With vdW-DF-cx, we obtain for SrYF5 (Immm, no. 71) a calculated Eg of 6.5 eV.

Calculations on SiHBr3 (P63, no. 173) (at 2 GPa) with HSE06+D3 yield a calculated Eg of 5.8 eV.